Computed values

Compound	Space group	System	Functional	Mean electron mass [electron masses]
BaIn2Te4	-	nanosheet	DFT-LDA	0.29
CdHgMg2Se4	Pmm2	-	RPBE	0.12